Simulation summary

## SiGe in No. 166
HSE06 hybrid DFT results
calculated band gap: 0.84 eV
lab value: Si0.5Ge0.5 (alloy, amorphous): optical gap = 1.45 eV (film, hydrogenated a-Si,Ge:H, about 50 at.% Ge, glow discharge, Tauc plot)